Q: What does rSCAN give for LuSeCl [F-43m]?
A: The calculated smallest direct gap is 2.444 eV.

Task: estimate the r2SCAN+rVV10 result for SrNiLiGa [R3m].
Answer: formation energy per atom -0.3 eV per atom

Task: estimate the PBEsol result for Pd3Cu2Ge [Cmmm] (-2% axial strain in the [010] direction).
Answer: cell volume per atom 13 A^3/atom

Task: estimate the vdW-DF3-opt1 result for Sc3LiAl2 [P4/mmm] (remark: without LO-TO splitting).
Answer: maximum zone-center phonon frequency (no LO-TO splitting) 342 cm^-1

Q: What does r²SCAN give for Hf4CO3 [P4/mmm] (on the lattice of Hf4CN3)?
A: The mean distance to the closest neighbouring atom is 2.254 angstrom and the mean distance d_avg of the 6 nearest atoms from the O site is 2.281 angstrom.

Task: estimate the HSE06 result for HfTiAu [P4/nmm].
Answer: electronic density of states near the Fermi level (within about 0.2 eV) 0.259 states/eV per atom, arithmetic mean of the Voigt and Reuss shear moduli 71.74 GPa, Young's modulus (Voigt–Reuss–Hill average) 184.5 GPa, stiffness matrix element C11 243.2 GPa, stiffness matrix element C12 70.53 GPa and stiffness matrix element C13 116.0 GPa

Task: estimate the PBEsol result for SrSnNb2O8 [C2/m].
Answer: cell volume per atom 16 A^3/atom

Q: What does HSE06 give for MgTaPt2 [P4/mmm]?
A: The formation energy per atom is -0.9 eV per atom.